Compound	Symmetry	Case	Functional	Remark	Formation energy E_f [eV]
TaMoCo5Al	Amm2, orthorhombic	neutral interstitial hydrogen, pure-element reservoirs, 32-atom supercell	BEEF-vdW	doubtful: it includes the strain energy of another functional's geometry	0.62
barium thiosilicate	P2_1/m, monoclinic	neutral sulfur-site vacancy (site 1 of 3), pure-element reservoirs, 28-atom supercell	r2SCAN+D3(BJ)-ATM	-	3.40
Zn2SSe	Pm, monoclinic	neutral sulfur-site vacancy (site 2 of 3), pure-element reservoirs, 24-atom supercell	MS0	doubtful: it includes the strain energy of another functional's geometry	3.90
TiSn2PtS8	P2/m	neutral Pt interstitial, 24-atom cell, from the pure elements	r2SCAN+D3(BJ)	-	0.65
TiTe2	R-3m	neutral Te-on-Ti antisite, 36-atom cell, Ti-rich	r2SCAN+D3(BJ)	-	4.70
Hf2Se3	R-3, rhombohedral	neutral hafnium-site vacancy (site 1 of 3), 30-atom host supercell, Se-rich regime	MACE-MPA-0 (machine-learned potential)	-	-3.13
Zr4CuGa	I422	neutral Ga-on-Zr antisite, 24-atom cell, from the pure elements	HSE06	doubtful: it includes the strain energy of another functional's geometry	0.16
Ta3NbV2C6	P4mm, tetragonal	neutral vanadium-site vacancy (site 2 of 2), pure-element reservoirs, 48-atom supercell	LDA	doubtful: it includes the strain energy of another functional's geometry	4.79
TmBi2O4Cl	P4/mmm, tetragonal	neutral bismuth-site vacancy, pure-element reservoirs, 32-atom supercell	HSE06	doubtful: it includes the strain energy of another functional's geometry	7.96
V6WGe	Amm2, orthorhombic	neutral vanadium-site vacancy (site 1 of 4), pure-element reservoirs, 32-atom supercell	GGA-PBEsol	-	2.73
YFe2GeP	I4mm, tetragonal	neutral iron on the phosphorus site, pure-element reservoirs, 25-atom supercell	SCAN+rVV10	doubtful: it includes the strain energy of another functional's geometry	3.77
orthorhombic cesium lead chloride	Pnma, orthorhombic	neutral interstitial krypton, pure-element reservoirs, 40-atom supercell	r2SCAN+rVV10	-	0.55